Calculations on W3O8 in Cmmm with r²SCAN+U yield an electronic density of states at the Fermi level N(E_F) of 0.072 per eV per atom.